When the Ba-Co-Ga compound Ba$_{2}$CoGa in R3m, rhombohedral (+1% uniaxial deformation along [11-20]) is calculated with PBEsol, the lowest zone-centre optic mode frequency (negative when imaginary) is 35.61 cm^-1. When HgMg$_{6}$S$_{6}$Se in R3m, rhombohedral is calculated with HSE06, the lowest zone-centre optic mode frequency (negative when imaginary) is 24.96 cm^-1. When 1T-PdSe$_{2}$ (-1% uniaxial deformation along [0001]) is calculated with rev-vdW-DF2, the lowest zone-centre optic mode frequency (negative when imaginary) is 117.0 cm^-1. We ran r²SCAN on La2CF2 in P-3m1 and found that its lowest zone-centre optic mode frequency (negative when imaginary) is 90.55 cm^-1. When hexagonal OZr (shear strain of +3.6% between the [0001] and [1-100] directions) is calculated with r²SCAN, the lowest zone-centre optic mode frequency (negative when imaginary) is 188.5 cm^-1. We ran PBEsol on the Ba-Au compound Ba$_{4}$Au in Pm-3m, cubic and found that its lowest zone-centre optic mode frequency (negative when imaginary) is 35.82 cm^-1. When ordered Hg$_{0.25}$Zn$_{0.75}$Se$_{0.75}$Te$_{0.25}$ in Pmm2, orthorhombic is calculated with r²SCAN, the lowest zone-centre optic mode frequency (negative when imaginary) is 26.90 cm^-1. We ran r²SCAN on trigonal AgC2N3 in P3121 (+2% uniaxial strain along [1-100]) and found that its lowest zone-centre optic mode frequency (negative when imaginary) is 11.86 cm^-1, its orientationally averaged electronic relative permittivity ε$_{r}$,∞ is 3.589 and its zero-frequency electronic refractive index (directional average) is 1.895. We ran PBEsol on BaO$_{3}$Sb in R3, rhombohedral and found that its lowest zone-centre optic mode frequency (negative when imaginary) is 25.11 cm^-1. We ran HSE06 on Cu4SnSb in R-3m and found that its lowest zone-centre optic mode frequency (negative when imaginary) is -40.07 cm^-1. We ran PBEsol on ordered BaTe$_{0.6}$S$_{0.2}$Se$_{0.2}$ in Cm, monoclinic (shear strain of +5.4% between the [001] and [010] directions) and found that its lowest zone-centre optic mode frequency (negative when imaginary) is 43.11 cm^-1. When the Pt-Pd-Pb compound PtPdPb in C2/m, monoclinic is calculated with HSE06, the lowest zone-centre optic mode frequency (negative when imaginary) is 53.54 cm^-1. When NaTlS (sodium thallium sulfide) in P3m1, trigonal is calculated with r²SCAN, the lowest zone-centre optic mode frequency (negative when imaginary) is 99.86 cm^-1, the orientationally averaged electronic relative permittivity ε$_{r}$,∞ is 5.723, the zero-frequency electronic refractive index (directional average) is 2.392 and the birefringence n$_{∥}$ − n$_{⊥}$ relative to the optic axis is -0.197. We ran PBEsol on B$_{2}$O$_{3}$S$_{3}$SrZr in P1, triclinic and found that its lowest zone-centre optic mode frequency (negative when imaginary) is 83.16 cm^-1, its orientationally averaged electronic relative permittivity ε$_{r}$,∞ is 5.193 and its zero-frequency electronic refractive index (directional average) is 2.279. When triclinic MgMoO$_{6}$Sr$_{2}$ is calculated with PET-OMAD-S (machine-learned potential), the lowest zone-centre optic mode frequency (negative when imaginary) is 34.22 cm^-1. When Ag2InBSe4 in I-4 is calculated with PBEsol, the lowest zone-centre optic mode frequency (negative when imaginary) is 18.33 cm^-1, the lattice thermal conductivity (κ$_{xx}$ + κ$_{yy}$ + κ$_{zz}$)/3 at 300 K is 0.734 W/(m·K), the lattice thermal conductivity parallel to c (300 K) is 0.649 W/(m·K) and the isotopically pure lattice thermal conductivity κ$_{pure}$ at 300 K, averaged over x, y and z is 0.739 W/(m·K).